We ran LDA on W$_3$Nb$_3$C$_5$ (Cm) and found that its mean density of states in a window of roughly ±0.4 eV centred on E$_F$ is 0.405 states/eV per atom. We ran LDA on Sb substituting for S (next to 3 Nb) in NbWS4 (P-6m2) (6.25% Sb) and found that its mean density of states in a window of roughly ±0.4 eV centred on E$_F$ is 0.338 states/eV per atom.